DFT results

Formula  Case  Theory  Remark  Result
amorphous Al<sub>2</sub>O<sub>3</sub> surface at a coverage of 7.2 OH per nm²  surface O atom (bonded to 2 Al; accepting an H bond from N; 2.4 Å below the adsorbate-free surface's top heavy atom) beside reacted Mo(NMe2)4 (turned into C8H25MoN4 (with H from the slab, on O)), surface concentration Γ = 0.90 nm⁻²  PBEsol ΔSCF on r²SCAN+rVV10 geometries  its lab check passed, but had no case like this; one small patch, and a learned potential made the glass; the surface is metastable, as it has a lower form; other products may be lower  O 1s core ionization energy (relative to the vacuum level of the surface with no adsorbate, calibrated using one experimental peak) 535.39 eV; O 1s binding energy shift relative to the substrate peak -0.65 eV
α-cristobalite SiO2(101) with 4.9 single silanols per nm²  surface O atom (bonded to Si, and to Hf of the adsorbate; 0.4 Å below the adsorbate-free surface's top heavy atom) beside the adsorbed product of the step Hf-O-H* + SiMe3(NMe2) → Hf-O-SiMe3* + HNMe2 (earlier: HfCl4 binds at O-H and loses Cl as HCl, then H2O replaces the grafted group's Cl with OH, releasing HCl (three times)), coverage 0.61 per nm²  PBEsol ΔSCF on r²SCAN+rVV10 geometries  its lab check passed, but had no case like this; the product may have lower forms  O 1s core ionization energy (relative to the vacuum level of the surface with no adsorbate, calibrated using one experimental peak) 537.14 eV; O 1s binding energy shift relative to the substrate peak -0.80 eV
Ru(0001)-p(2×2)-O (θ = 1/4, hcp sites)  surface O atom (bonded to 3 Ru, and to Mo of the adsorbate; 0.4 Å above the adsorbate-free surface's top heavy atom) beside the adsorbed product of the step MoO2Cl2 → MoO2Cl* + Cl*, surface concentration Γ = 0.99 nm⁻²  RPBE ΔSCF on r²SCAN+rVV10 geometries  its lab check passed, but had no case like this; the product may have lower forms  O 1s BE (vs. E<sub>F</sub>, one-point calibration to experiment) 530.49 eV
Ir(111), with a quarter layer of O in fcc hollows (2×2)  surface O atom (bonded to 3 Ir, and to Zr of the adsorbate; 0.1 Å above the adsorbate-free surface's top heavy atom) beside intact adsorbed ZrCl4, coverage 0.98 per nm²  RPBE ΔSCF on r²SCAN+rVV10 geometries  its lab check passed, but had no case like this  O 1s BE (vs. E<sub>F</sub>, one-point calibration to experiment) 530.53 eV
HfO<sub>2</sub>(-111) (monoclinic, hydroxylated, 2.3 terminal OH nm⁻² + 2.3 bridging OH nm⁻²)  O atom (bonded to H and O, and to Hf of the surface; donating an H bond to O) of intact adsorbed H2O2, surface concentration Γ = 0.76 nm⁻²  PBEsol ΔSCF on r²SCAN+rVV10 geometries  its lab check passed, but had no case like this; less sure, as electrons probably drifted into a level that the hole pulls down  O 1s core ionization energy (relative to the vacuum level of the surface with no adsorbate, calibrated using one experimental peak) 538.73 eV; O 1s binding energy shift relative to the substrate peak 3.39 eV
clean Cu(111) surface  O atom (in C5O5W; bonded to C; one of 5 alike) of reacted W(CO)6 (split into C5O5W (on Cu) and CO (on Cu)), surface concentration Γ = 1.14 nm⁻²  PBEsol ΔSCF on r²SCAN+rVV10 geometries  its lab check passed, but had no case like this; other products may be lower; a charge-transfer final state, so the main line may lie higher  O 1s BE (vs. E<sub>F</sub>, one-point calibration to experiment) 532.44 eV
bare a-InGaZnO<sub>4</sub>  O atom (bonded to C, and to Zn of the surface) of intact adsorbed CoCp(CO)2, surface concentration Γ = 0.86 nm⁻²  r²SCAN ΔSCF on r²SCAN+rVV10 geometries  its lab check passed, but had no case like this; one small patch, and a learned potential made the glass; a bond of the surface opens  O 1s core ionization energy (relative to the vacuum level of the surface with no adsorbate, calibrated using one experimental peak) 537.31 eV; O 1s binding energy shift relative to the substrate peak 1.27 eV; O 1s CLS in the initial-state approximation, relative to the substrate peak 0.69 eV; core-hole screening contribution to the O 1s BE shift relative to the substrate signal 0.58 eV
amorphous HfO<sub>2</sub> sandwiched between TiN(001) electrodes with 5.2 additional O atoms/nm²  O atom (bonded to 1 Si at 1.66 Å and 2 Hf at 2.23 to 2.27 Å; bonded to the added Si; 2.0 Å into the amorphous HfO2 from the electrode's outer plane) at Si on Ti's site (0.9 Å outside the electrode's outer plane) in a stack  LAK ΔSCF on r²SCAN geometries  atoms' shifts narrowly missed their lab check; one small model of the interface; the stack has a lower, rebuilt form; includes a wider rearrangement of the stack; atoms move off their sites; the oxide's binding energies are probably too high  O 1s BE (vs. E<sub>F</sub>, calibrated to one measured line) 530.67 eV
hydrogen-passivated Si(111) surface with one H per outermost Si atom  O atom (in C5H9O2; bonded to C, and to Si of the surface; accepting an H bond from O) of reacted acetylacetone (enol) (turned into C5H9O2 (with H from the slab, on Si)), surface concentration Γ = 0.87 nm⁻²  HSE06 ΔSCF on r²SCAN+rVV10 geometries  other products may be lower  O 1s core ionization energy (relative to the vacuum level of the surface with no adsorbate, calibrated using one experimental peak) 536.32 eV
clean W(110) surface  O atom (in C4H10AlO; bonded to C and Al, and to W of the surface) of reacted AlMe2(OiPr) (split into C4H10AlO (on W) and CH3 (on W)), surface concentration Γ = 0.88 nm⁻²  RPBE ΔSCF on r²SCAN+rVV10 geometries  its lab check passed, but had no case like this; other products may be lower  O 1s BE (vs. E<sub>F</sub>, one-point calibration to experiment) 531.59 eV
bare (-111) surface of monoclinic ZrO<sub>2</sub>  surface O atom (bonded to 2 Zr, and to Hf of the adsorbate; level with the adsorbate-free surface's top heavy atom) beside the adsorbed product of the step Hf(NMe2)4 → Hf(NMe2)3* + NMe2*, surface concentration Γ = 0.75 nm⁻²  r²SCAN ΔSCF on r²SCAN+rVV10 geometries  its lab check passed, but had no case like this; the product may have lower forms  O 1s core ionization energy (relative to the vacuum level of the surface with no adsorbate, calibrated using one experimental peak) 535.02 eV; O 1s binding energy shift relative to the substrate peak -0.13 eV; O 1s CLS in the initial-state approximation, relative to the substrate peak -0.30 eV; core-hole screening contribution to the O 1s BE shift relative to the substrate signal 0.17 eV
hydroxylated (0001) slab of wurtzite ZnO (bridging OH: 5.6 nm⁻²)  surface O atom (bonded to H and Zn, and to W of the adsorbate; 0.8 Å above the adsorbate-free surface's top heavy atom) beside the adsorbed product of the step O-H* + WF6 → O-WF5* + HF, surface concentration Γ = 0.92 nm⁻²  r²SCAN ΔSCF on r²SCAN+rVV10 geometries  its lab check passed, but had no case like this; the slab has an unscreened polarization field; the slab's own field lowers the top's lines by roughly 0.2 eV against the substrate's; the product may have lower forms; less sure, as electrons probably drifted into a level that the hole pulls down  O 1s core ionization energy (relative to the vacuum level of the surface with no adsorbate, calibrated using one experimental peak) 534.69 eV; O 1s binding energy shift relative to the substrate peak 1.41 eV
clean TiN(100)  O atom (bonded to C, and to Ti of the surface; O-C 1.22 Å, O-surface Ti 2.14 Å; one of 2 alike) of intact adsorbed tricarbonyl(2,3-dimethylbutadiene)ruthenium, surface concentration Γ = 0.86 nm⁻²  RPBE ΔSCF on r²SCAN+rVV10 geometries  its lab check passed, but had no case like this  O 1s BE (vs. E<sub>F</sub>, one-point calibration to experiment) 532.24 eV